DFT results

Cl⁻ formation from gaseous TaFCl4 by electron-induced ion-pair dissociation, leaving TaFCl3⁺
functional: r²SCAN-D4//ωB97X-D3(BJ)
remark: not checked against measurements
thermochemical threshold energy at 0 K: 7.53 eV

single Sb atom on freestanding 1T-TiS2 monolayer with two S vacancies at nearest sites on opposite faces
functional: RPBE on r²SCAN+rVV10 geometries
remark: not checked against measurements; the empty opening is metastable
barrier to pass through the sheet from where it lands: 1.11 eV

zinc-blende GaP [F-43m], vacancy on P's site, charge +3, no free-carrier scattering, 1e20 defects/cm³
functional: r²SCAN + T-matrix and Boltzmann transport
remark: this method missed its lab check on dopants that give free carriers; the defect's scattering is probably a little low; a lower structure may have been missed; this charge state may not be the stable one
lattice thermal conductivity at 300 K (free paths limited by boundaries to 20 nm): 5.35 W/(m K)
lattice thermal conductivity at 300 K (free paths limited by boundaries to 100 nm): 9.77 W/(m K)
lattice thermal conductivity at 300 K (free paths limited by boundaries to 1000 nm): 15.7 W/(m K)

ZnO, complex formed by Zn-site Li and a H interstitial, charge 0, C3v symmetry, local vibrational mode: the 2nd highest of 5, a bend or wag of H across its bond to O, 2-fold degenerate
functional: r²SCAN
share of the mode's kinetic energy (on the defect's H): 0.66
share of the mode's kinetic energy (on the defect's Li): 0.13
share of the mode's kinetic energy (on an O 0.97 Å from the defect's H): 0.10
share of the mode's kinetic energy (on an O 1.87 Å from the defect's Li): 0.02

gas-phase reaction RuO4 + Si(OH)(OSiH3)3 → RuO3(OSi(OSiH3)3)(OH), second reactant: a molecular model of a lone silanol; surface modeled: silica
functional: PW6B95-D3(BJ)//ωB97X-D3(BJ)
remark: not checked against measurements
activation enthalpy at 298 K (from separated reactants, singlet path): 113.0 kJ/mol

amorphous InGaZnO4 generated with a cooling rate of 270 K/ps, O vacancy holding one H (charge 0; as H on metal; the missing O was bonded to 2 In and 2 Zn; nearest metals Zn at 1.7 Å, Zn at 1.7 Å, In at 2.7 Å, Ga at 3.0 Å and In at 3.2 Å)
functional: LAK on r²SCAN geometries
remark: not checked against measurements; a learned potential made the glass; the structure isn't a minimum in HSE06; it may ionize in a larger cell; this form is never the stable one in HSE06
standard deviation of the whole ESR pattern from In, Ga and H hyperfine splittings: 613.6 mT
standard deviation of the whole ESR pattern from In, Ga and H hyperfine splittings (without the nucleus that adds most): 13.8 mT
participation ratio of the spin (as a share of a cell of about 170 atoms): 0.033

β-Si3N4(10-10) with 4.5 NH2 and 4.5 NH per nm², reacted atomic O (turned into H2NO (with NH2 from the slab, on Si)), coverage 0.76 per nm²
functional: r²SCAN on r²SCAN+rVV10 geometries
remark: other products may be lower
shift of the vacuum level by the adsorbate (relative to the adsorbate-free surface): -0.03 eV

gaseous Fe(C4H6)(CO)⁻, quartet, anion of: (butadiene)(carbonyl)iron
functional: PBE0-D3(BJ)//ωB97X-D3(BJ)
remark: the doublet is spin-contaminated, so the true gap may differ much
electronic energy of the doublet relative to the quartet: 0.42 eV